Hf2Ti2BiSb (space group I4mm)
functional: revTPSS
DOS within ~0.4 eV of E_F: 0.720 states/eV per atom

RuCu2 (space group Cmcm)
functional: LDA+SOC
DOS within ~0.4 eV of E_F: 0.978 states/eV per atom

TaMn2S6 (space group C2/m)
functional: optB86b-vdW
DOS within ~0.4 eV of E_F: 0.425 states/eV per atom
spin polarisation in the vicinity of the Fermi level: -62.76 %
maximum local spin moment: 2.555 μB

RuPdAl2 (space group P4/mmm)
functional: GGA-PBEsol
DOS within ~0.4 eV of E_F: 0.263 states/eV per atom
G_H: 107.7 GPa
E_Hill: 274.0 GPa
Γ-point frequency of the computational cell's topmost phonon branch: 342.9 cm⁻¹
Poisson's ratio (Hill): 0.272
longitudinal wave velocity of the polycrystalline aggregate: 6.526 km s⁻¹

NbRhBi (space group F-43m)
functional: HISS
DOS within ~0.4 eV of E_F: 0.541 states/eV per atom
spin polarisation in the vicinity of the Fermi level: 91.10 %
maximum local spin moment: 0.926 μB

Rh6CuNiAl4 (space group I4/mmm), -0.75% biaxial strain in the (100) plane
functional: r2SCAN meta-GGA
DOS within ~0.4 eV of E_F: 0.499 states/eV per atom
spin polarisation in the vicinity of the Fermi level: -25.80 %
maximum local spin moment: 1.151 μB
strain-induced change in total energy: 1.904 meV/atom
average in-plane stress (σ_xx + σ_yy)/2 (tensile > 0): -3.178 GPa

ZrNb2ReS8 (space group P3m1)
functional: DFT-LDA
DOS within ~0.4 eV of E_F: 0.598 states/eV per atom
maximum local spin moment: 0.001 μB

ordered AlTe0.5Se0.5 (space group C2)
functional: DFT-LDA
DOS within ~0.4 eV of E_F: 0.387 states/eV per atom
ΔE_mix vs. Fm-3m AlTe and Fm-3m AlSe: 19.07 meV/atom

HfPdCuIn (space group Imm2)
functional: HSE06 hybrid DFT
DOS within ~0.4 eV of E_F: 0.296 states/eV per atom

Fe4RuIrAl6 (space group I4/mmm)
functional: PBEsol+SOC
DOS within ~0.4 eV of E_F: 0.877 states/eV per atom
maximum local spin moment: 0.793 μB
maximum absolute site-resolved orbital moment m_orb: 0.047 μB

Zn3Pb2SiP6 (space group C2)
functional: GGA-PBEsol
DOS within ~0.4 eV of E_F: 0.084 states/eV per atom

Zr5NbC2N4 (space group P-6m2)
functional: r²SCAN+SOC
DOS within ~0.4 eV of E_F: 0.238 states/eV per atom

Sn7Pb (space group P-43m)
functional: SG4
DOS within ~0.4 eV of E_F: 0.118 states/eV per atom
G_H: 19.12 GPa
E_Hill: 49.48 GPa
Γ-point frequency of the computational cell's topmost phonon branch: 178.5 cm⁻¹
enthalpy of mixing ΔH_mix with respect to pure Fd-3m tin and Fd-3m lead: 12.15 meV/atom
Poisson's ratio (Hill): 0.294

CaNbB4 (space group P6/mmm)
functional: optB88-vdW
DOS within ~0.4 eV of E_F: 0.286 states/eV per atom

TiIr2Sn (space group I4/mmm)
functional: r²SCAN+SOC
DOS within ~0.4 eV of E_F: 0.335 states/eV per atom

TiVB4 (space group P6/mmm), 2 + 2 superlattice
functional: r²SCAN+rVV10
DOS within ~0.4 eV of E_F: 0.272 states/eV per atom

CaZn2GaAl (space group F222)
functional: r²SCAN+D3(BJ)
DOS within ~0.4 eV of E_F: 0.314 states/eV per atom

Ca3Pb6BiSb2 (space group C2/m), on the lattice of Ca3In6BiSb2
functional: GGA-PBEsol
DOS within ~0.4 eV of E_F: 0.474 states/eV per atom

ordered NbS1.25Se0.75 (space group Cm)
functional: rVV10
DOS within ~0.4 eV of E_F: 0.717 states/eV per atom

AgIn2NiSb2 (space group F222)
functional: r²SCAN+rVV10
DOS within ~0.4 eV of E_F: 0.446 states/eV per atom

Pb4Zn2SnTe7 (space group R3m), on the lattice of Pb4Cd2SnTe7
functional: GGA-PBEsol
DOS within ~0.4 eV of E_F: 0.145 states/eV per atom

PdSi2 (space group Fm-3m)
functional: HSE06 hybrid DFT
DOS within ~0.4 eV of E_F: 0.222 states/eV per atom

Y3GeC (space group Pm-3m)
functional: r²SCAN-L
DOS within ~0.4 eV of E_F: 0.429 states/eV per atom

ordered Mo1.5W1.5Pt (space group C2)
functional: HSEsol
DOS within ~0.4 eV of E_F: 0.592 states/eV per atom
ΔE_mix vs. P2/m Mo3Pt and P2/m W3Pt: -3.770 meV/atom

Hf3Au6Zn2Ga (space group Immm), on the lattice of Hf3Rh6Zn2Ga
functional: HSEsol
DOS within ~0.4 eV of E_F: 0.215 states/eV per atom

Zn3PtSn8 (space group Pm-3m)
functional: HISS
remark: doubtful
DOS within ~0.4 eV of E_F: 0.429 states/eV per atom

VAu4 (space group Fmmm)
functional: PBEsol+SOC
DOS within ~0.4 eV of E_F: 0.687 states/eV per atom

Y4Si3Ge (space group Cm)
functional: GGA-PBEsol
DOS within ~0.4 eV of E_F: 0.531 states/eV per atom
Γ-point frequency of the computational cell's topmost phonon branch: 339.4 cm⁻¹
ΔE_mix vs. Cmcm YSi and Cmcm YGe: 3.673 meV/atom

La6Zr3O2 (space group I4/mmm)
functional: GGA-PBEsol
DOS within ~0.4 eV of E_F: 1.230 states/eV per atom

FeRuSi2 (space group P4/mmm)
functional: r2SCAN meta-GGA
remark: doubtful: the average over energy may be far from the value at the Fermi level itself, and can even change the other way
DOS within ~0.4 eV of E_F: 0.227 states/eV per atom

Pr2Sn2O5S2 (space group I4/mmm)
functional: PBEsol+SOC
DOS within ~0.4 eV of E_F: 1.072 states/eV per atom
maximum local spin moment: 1.803 μB
maximum absolute site-resolved orbital moment m_orb: 1.619 μB

SrAu2AgAl2 (space group C2/m)
functional: DFT-LDA
DOS within ~0.4 eV of E_F: 0.356 states/eV per atom